HSE06 ΔSCF on r2SCAN+rVV10 geometries run on MgO(100) (clean surface), O atom (bonded to C and Ti, and to Mg of the surface; one of 4 alike) of intact adsorbed Ti(OiPr)4, adsorption density 0.57 nm⁻² (remark: not checked against measurements) finished: oxygen 1s core-level binding-energy shift relative to O bonded to C and Ti in gaseous Ti(OiPr)4 = -0.90 eV
PBE0-D3(BJ)/SMD//B3LYP-D4 run on the aqueous oxidation of the Si-Si bond of SiF3-SiH2PH2 (a cluster model of phosphorus-doped silicon) by peracetic acid, 3 further explicit waters, etchant at 1 mol/L, multistep oxidation (remark: this method missed its lab check) finished: largest free energy barrier at 25 °C measured from the reactants or any preceding minimum = 34.1 kJ mol⁻¹, log₁₀(k_TST/s⁻¹) per bond (25 °C, [etchant] = 1 M) = 6.8
transition-state theory on rev-vdW-DF2//r2SCAN+rVV10 run on bare monoclinic HfO2(-111), ligand transfer O* + Hacnac → O-H* + acnac* (acnac = 4-iminopent-2-en-2-olate), which hands acnac to a top Hf atom (originally bonded to 6 O), 1.31 nm² cell (remark: not checked against measurements; the barrier may be largely the molecule's release from another site) finished: log10 of the rate constant (s⁻¹) from the adsorbed state at 150 °C = 9.3, log10 of the rate constant (s⁻¹) from the adsorbed state at 250 °C = 10.0, log10 of the rate constant (s⁻¹) from the adsorbed state at 350 °C = 10.4
DD-r2SCAN run on C [Fd-3m], Be on C's site next to Ge on C's site, in its lowest form at each charge (remark: the pair may not be bound) finished: transition level ε(−2/−1) measured from the VBM = 4.48 eV, ∂(ε(-1/-2) − E_VBM)/∂P = 7 meV/GPa, d[EC − ε(-1/-2)]/dP = -2 meV/GPa
DD-PBE0 run on an interstitial O2 molecule in amorphous In-Ga oxide (In:Ga = 3:1), at a site beside a void where it rests at charge 0 as a triplet O2 molecule, with O bonded to no metal, and O bonded to no metal (remark: a learned potential made the glass; not checked against measurements, and a related check on crystals missed; one site in one model) finished: effective Hubbard correlation energy U of the defect = 0.23 eV
r2SCAN+rVV10 run on an antiparallel bilayer of CdI2-type ZnCl2 on PtS2 sliding from AbC AcB to AbC BaC stacking, sites lettered from the bottom, anions in capitals, strained to a common lattice (remark: not checked against measurements) finished: a = 3.527 Å, biaxial strain ε applied to the PtS2 layer = -0.01 %, biaxial strain of the CdI2-type ZnCl2 layer = 0.02 %, change in the electrostatic potential discontinuity, top-side minus bottom-side vacuum = -59.4 mV, 2D ferroelectric polarization (half the magnitude of the out-of-plane dipole change per area on switching) = 0.263 pC/m, interlayer binding energy in AbC BaC stacking = 14.69 meV/Å²
r2SCAN+rVV10 run on amorphous GeSe2, one CH4 molecule, at one cell's lowest site, centred 1.9 Å from the nearest atom of the undisturbed glass, closest contact H to Se 2.99 Å, at rest (remark: a learned potential made the glass; counted from a lower form of the glass) finished: harmonic vibrational frequency of the guest's 7th highest mode with the glass atoms frozen = 1310 cm^-1, harmonic vibrational frequency of the guest's 8th highest mode with the glass atoms frozen = 1300 cm^-1, harmonic vibrational frequency of the guest's 9th highest mode with the glass atoms frozen = 1300 cm^-1, harmonic vibrational frequency of the guest's 10th highest mode with the glass atoms frozen = 250 cm^-1, harmonic vibrational frequency of the guest's 11th highest mode with the glass atoms frozen = 190 cm^-1, harmonic vibrational frequency of the guest's 12th highest mode with the glass atoms frozen = 140 cm^-1
LAK on r2SCAN geometries run on crystalline InAlP2 (P-4m2) with 3.4×10²⁰ cm⁻³ of Cd impurities at 3.12% In-site occupancy, ordered alloy, neutral dopants in a periodic supercell, undoped r2SCAN lattice parameters, without SOC (remark: not checked against measurements; the mass is rough, as the band is strongly mixed) finished: band velocity renormalization v/v_undoped at the Fermi surface (corrected for Brillouin-zone folding) = 0.93
RPBE on rescaled r2SCAN geometries run on PtAl2 [Fm-3m], Br trapped at a vacancy of Al, Br next to 4 Pt and 6 Al, including the vacancy's formation, Br taken from Br2 gas, removed Al referred to the pure element (remark: not checked against measurements) finished: heat of solution without zero-point correction = 2.59 eV, zero-point-corrected dissolution energy (zero-point term from r²SCAN) = 2.60 eV
r2SCAN+rVV10 run on bare Ru(0001) surface, band of the torsion of CH3 bonded to Si (mixed with the torsion of CH3 bonded to N; one mode per cell) at the reacting site after the step SiMe3* → SiMe2* + Me* (earlier: SiMe3(NMe2) dissociates at its bond to NMe2), 1.0 nm² supercell (remark: such values missed their lab check in r2SCAN+rVV10; the product may have lower forms) finished: harm. freq. = 370 cm^-1, harmonic wavenumber after deuteration (H → D) = 260 cm^-1
DFT (r2SCAN) run on amorphous In-Zn oxide (In:Zn = 1:5), O atom (bonded to 4 Zn; 2.76 Å from the defect) at an O vacancy with one H 3.5 Å away (charge -1; as H on metal; the missing O was bonded to 1 In and 3 Zn; the metals nearest to the vacant site are In at 1.6 Å, Zn at 1.9 Å, Zn at 2.6 Å, Zn at 2.6 Å and Zn at 3.0 Å) (remark: not checked against measurements; a learned potential made the glass; metals trap two of the electrons, and in HSE06 such forms are almost never as stable as charge +1; includes a lasting rearrangement of the glass; without the cell's charged background, about 0.2 eV higher per unit of positive charge; with the core hole its sign may differ) finished: initial-state O 1s core-level binding energy shift relative to the O average in the defect-free film = -0.29 eV, initial-state O 1s core-level binding energy shift relative to the same atom in the defect-free structure = -0.23 eV
rev-vdW-DF2 run on CF3C(O)CC(CF)O adsorbed on the Al/Cu-terminated (101) surface of θ-CuAl2 (remark: this method missed its lab check) finished: ΔE_form (ref. H2O(g), CH4(g), HF(g), H2(g)) = 8.52 eV
r2SCAN+rVV10 run on a bilayer of MoSiGeN4 (N-Ge-N-Mo-N-Si-N from the bottom) on WSi2N4 in AbBcBbA CaAbAaC stacking, sites lettered from the bottom, anions in capitals, strained to a common lattice (remark: not checked against measurements) finished: VBM at Γ relative to the vacuum level above = -4.650 eV, layer 1 character of the valence-band maximum (bottom layer = 1) = 99 %, layer 2 character of the valence-band maximum (bottom layer = 1) = 1 %, K-point conduction-band minimum (CBM) measured from the upper-surface vacuum level = -3.688 eV, contribution of layer 1 from the bottom to the conduction band minimum = 0.00 %, contribution of layer 2 from the bottom to the conduction band minimum = 100 %
PBEsol on HSE06 geometries run on BN [F-43m], vacancy of B next to interstitial H, charge -1, spin 1/2, about Cs symmetry, nucleus: H with 1 N at 1.04 Å, part of the defect, 2.09 Å from the atom with the most spin finished: isotropic ¹H HFCC a_iso = 0.08 MHz, ¹H dipolar hyperfine coupling T (A∥ = a_iso + 2T) = 3.74 MHz, spin density integrated over the atom's Voronoi cell = 0.018 electrons
harmonic transition-state theory on r2SCAN+rVV10//rev-vdW-DF2 run on NH3* + Cl* → NH2* + HCl* on Al/Cu-terminated η2-CuAl(001) (b < c < a setting) (remark: the same calculation in rev-vdW-DF2 missed its lab check on barriers) finished: log10 of the site-normalized backward rate constant in s⁻¹ at unit coverages, 300 °C = 8.4
r2SCAN+rVV10 run on p(2×2)-O/Ir(111) (0.25 ML, fcc hollow), N atom (in C2H7NSi; bonded to 2 C and Si, and to Ir of the surface) of reacted SiH3(NMe2) (split into C2H7NSi (on Ir and O), H (on Ir) and OH (with O from the slab, with no bond to the surface)), adsorption density 0.98 nm⁻² (remark: other products may be lower) finished: bond length d(N-C) = 1.48 Å, bond length d(N-Si) = 1.84 Å, bond length between adsorbate N and surface Ir = 2.20 Å, height z (z = 0 at the top heavy atom of the adsorbate-free surface) = 1.1 Å
RPBE run on Fe [Im-3m], in shear on (112) along [11-1], other stresses relaxed (remark: the same calculation in PBEsol missed its lab check; functionals differ widely for this metal; in PBEsol an instability sets in before the peak) finished: ideal shear strength (ISS) taken as the first peak in true stress = 13.6 GPa
rev-vdW-DF2 on r2SCAN+rVV10 geometries run on a-Hf2Si2O5N2, one N2 molecule, lowest-energy site in one cell, centered 2.39 Å from the nearest atom of the pristine glass, shortest contact N–Hf 2.45 Å (remark: not checked against measurements; a learned potential made the glass) finished: gas insertion energy E_ins (w.r.t. the free gas, negative for binding) = 0.18 eV
DFT (r2SCAN) run on bixbyite diindium trioxide [Ia-3], Au(In), at the In site with 6 O neighbors (average distance 2.18 Å), spin moment 1 μB in the +1 charge state and 0 μB in the 0 charge state, with the 0 charge state in a metastable structure (remark: one charge is never the lowest (negative U); such values missed their lab check) finished: E_rel (q = +1, from the q = 0 geometry) = 0.95 eV, SHR in charge state +1, from the geometry of charge state 0 = 25, energy of the effective phonon mode at charge +1, 1D configuration coordinate for the +1/0 transition = 33 meV, E_rel (q = 0, from the q = +1 geometry) = 0.99 eV, SHR in charge state 0, from the geometry of charge state +1 = 32, energy of the effective phonon mode at charge 0, 1D configuration coordinate for the +1/0 transition = 27 meV
hybrid DFT (HSE06) run on anatase titanium(IV) oxide [I41/amd], F(O)-Mg(Ti) associate, charge 0, spin 1/2, about C2v symmetry, nucleus: F with 1 Mg at 2.08 Å and 2 Ti at 2.08 Å, part of the defect, 4.25 Å from the atom with the most spin (remark: this charge is never the stable one) finished: spin density integrated over the atom's Voronoi cell = 0.000 electrons
rev-vdW-DF2 run on Ni(CH3NC(CH3)NCH2)(Me-amd) adsorbed on Al-terminated NiAl(100), Me-amd: N,N'-dimethylacetamidinate (remark: some starts fell apart, so it may be short-lived) finished: q_ads (Bader) = -4.46 e, work function shift on adsorption at 1 adsorbate per 1.49 nm² = -0.79 eV, highest unscaled harmonic adsorbate frequency ω_max = 3058 cm^-1
PBE0-D3(BJ)/SMD//B3LYP-D4 with no outer waters and a literature proton hydration energy run on solution-phase equilibrium [Pt(C3H3O4)(H2O)3]⁺ ⇄ [Pt(C3H2O4)(H2O)2] + H⁺ + H2O (solvent: water), ligand, in any protonation state: malonate (remark: the same calculation in ωB97M-V/SMD missed its lab check; the method's mean absolute error on like measurements is 4.1 log units; a structure keeps a stray imaginary mode) finished: −log₁₀ Ka (T = 25 °C) = -4.1
RPBE run on Ta/Al(111) (single adatom, 1.5% biaxial tensile strain) (remark: not checked against measurements; the adatom is metastable, as it's lower once it enters or rearranges the surface) finished: minimum activation energy for surface diffusion by hopping = 0.248 eV, Ea (exchange mechanism, adatom with surface atom) = 0.096 eV
r2SCAN molecular dynamics run on (100) face of TiN with no adsorbed species, one impact of a neutral 25 eV H atom, 0 K slab, normal-incidence trajectory whose line lies 1.08 Å from N at the top and 1.12 Å from Ti 0.2 Å under the top, taken at the projectile's force maximum (remark: one trajectory, not a mean; leaves out the loss to the electrons, which may be larger) finished: force experienced by the projectile = 130.3 eV/Å, instantaneous distance of the projectile from the nearest nitrogen atom = 0.54 Å